Simulation summary

Calculations on Au2 Ga1 Rh1 Sc4 (space group R-3m) (at 6 GPa) with PBEsol+DMFT yield a theoretical bandgap energy of 0.00 eV.
Calculations on AgBiSiSe4 (space group C2) (C2 order) with GGA-PBEsol yield a ρ of 5.924 g cm⁻³, an average nearest-neighbor distance ⟨dNN⟩ of 2.397 Å, an a-axis length of 9.002 Å, a b-axis lattice constant of 11.26 Å, a c of 11.25 Å and a β (conventional cell) of 102.8 degrees.
With PET-OMat-S (machine-learned potential), we obtain for Ag1 P1 Rh5 (space group P4/mmm) a minimum optical phonon frequency ω_min at the Γ point (imaginary modes negative) of 94.43 cm-1.
Calculations on C2 Cr1 N2 V3 (space group P-6m2) with r²SCAN yield an atomic volume of 8.9 Å3/atom.